Computed values

WTa₃O₈ [#47], uniaxial strain ε = +0.8% along [100] by PBE → longest distance from Ta to its first shell of neighbours 2.082 Å, mean transverse strain -0.227 %
AlTaO₄ (aluminum orthotantalate) [#12], uniaxial strain ε = -1.5% along [010] by PBE → longest distance from Ta to its first shell of neighbours 2.302 Å, mean transverse strain 0.407 %
MgSnTa2O8 [Amm2], -0.5% biaxial strain in the (010) plane by PBE → longest distance from Ta to its first shell of neighbours 2.140 Å, strain normal to the (010) plane 0.372 %
ordered Ta₁.₅Nb₁.₅Si₂ [#38] by PBE → longest distance from Ta to its first shell of neighbours 2.691 Å
Ta2O5 [Pmmn], +1.5% biaxial strain in the (001) plane by PBEsol → longest distance from Ta to its first shell of neighbours 2.228 Å, strain normal to the (001) plane -0.190 %
ordered Ta₀.₅Nb₀.₅Al₃ [#12], uniaxial strain ε = +2.4% along [001] by r2SCAN → longest distance from Ta to its first shell of neighbours 2.929 Å, mean transverse strain -0.373 %
Ta3NbO10 [Pm], +2% biaxial strain in the (001) plane by PBEsol → longest distance from Ta to its first shell of neighbours 2.169 Å, strain normal to the (001) plane -1.655 %
HfTa₃ [#65], uniaxial strain ε = +1.5% along [001] by PBEsol → longest distance from Ta to its first shell of neighbours 3.444 Å, mean transverse strain -0.487 %
YScTa₂O₈ [#3], uniaxial strain ε = +2% along [010] by PBEsol → longest distance from Ta to its first shell of neighbours 2.180 Å, mean transverse strain -0.452 %
Ta₃As₅ [#47], pressurized to 8 GPa by r2SCAN → longest distance from Ta to its first shell of neighbours 2.801 Å, change in volume -4.726 %
TaNb₅As₂P₄ [#44], uniaxial strain ε = +1% along [001] by PBEsol → longest distance from Ta to its first shell of neighbours 2.543 Å, mean transverse strain -0.261 %
TaNb₂C₃ [#71] by LDA → longest distance from Ta to its first shell of neighbours 2.211 Å
TaWMo₆ [#6], under biaxial strain of +1% in the (001) plane by PBEsol → longest distance from Ta to its first shell of neighbours 2.775 Å, strain normal to the (001) plane -0.911 %
ordered Ta₀.₂₅Nb₀.₇₅P [#25], under biaxial strain of +2.4% in the (010) plane by r2SCAN → longest distance from Ta to its first shell of neighbours 2.557 Å, strain normal to the (010) plane -1.841 %
TaTiRu₂Rh₂Co₂ [#47], under biaxial strain of +2.4% in the (001) plane by PBEsol → longest distance from Ta to its first shell of neighbours 2.705 Å, strain normal to the (001) plane -2.323 %
TaSiCSn [#25], pressurized to 20 GPa by PBE → longest distance from Ta to its first shell of neighbours 2.890 Å, change in volume -12.07 %
TaNb4N5 [Amm2], +1.6% biaxial strain in the (010) plane by PBEsol → longest distance from Ta to its first shell of neighbours 2.230 Å, strain normal to the (010) plane -0.920 %
In₂TaVO₈ [#38], uniaxial strain ε = -1.2% along [010] by PBEsol → longest distance from Ta to its first shell of neighbours 1.894 Å, mean transverse strain 0.566 %
Ti2TaWAl8 [Imm2] by PBEsol → longest distance from Ta to its first shell of neighbours 3.085 Å
TaPtAs2Br2 [Pm], -0.5% uniaxial strain along [010] by PBE+D3(BJ) → longest distance from Ta to its first shell of neighbours 2.863 Å
Ta3VO10 [Amm2], +0.8% biaxial strain in the (001) plane by r2SCAN → longest distance from Ta to its first shell of neighbours 2.026 Å, strain normal to the (001) plane -0.506 %
Ta3CN2 [Amm2], +2.4% uniaxial strain along [100] by PBEsol → longest distance from Ta to its first shell of neighbours 2.191 Å, mean transverse strain -0.472 %
TaSiC2 [Pm], -1.5% uniaxial strain along [001] by r2SCAN → longest distance from Ta to its first shell of neighbours 2.167 Å, mean transverse strain 0.496 %
Ta₃VN₄O₄ [#8], uniaxial strain ε = -1.5% along [010] by r2SCAN → longest distance from Ta to its first shell of neighbours 2.289 Å, mean transverse strain 0.442 %
Ta3V [P2/m], -0.8% biaxial strain in the (001) plane by PBEsol → longest distance from Ta to its first shell of neighbours 3.341 Å, strain normal to the (001) plane 0.924 %
Ta2NbSi6 [C222], +3% biaxial strain in the (001) plane by r2SCAN → longest distance from Ta to its first shell of neighbours 2.926 Å, strain normal to the (001) plane -0.942 %
Ta3V3B8 [Cm], -3.6% biaxial strain in the (001) plane by r2SCAN → longest distance from Ta to its first shell of neighbours 2.460 Å, strain normal to the (001) plane 2.578 %
Li₅TaO₅ [#12], uniaxial strain ε = +1.6% along [100] by PBE → longest distance from Ta to its first shell of neighbours 2.010 Å, mean transverse strain -0.260 %
Al₂TaNbO₈ [#8], uniaxial strain ε = -1.5% along [010] by PBEsol → longest distance from Ta to its first shell of neighbours 2.267 Å, mean transverse strain 0.416 %
TaNbAsP [Imm2], +1.6% uniaxial strain along [010] by r2SCAN → longest distance from Ta to its first shell of neighbours 2.625 Å, mean transverse strain -0.554 %
V₂HfTa₂C₅ [#71] by r2SCAN → longest distance from Ta to its first shell of neighbours 2.269 Å
Hf₂ZrTaO₈ [#25], under biaxial strain of -0.5% in the (001) plane by PBE → longest distance from Ta to its first shell of neighbours 2.044 Å, strain normal to the (001) plane 0.240 %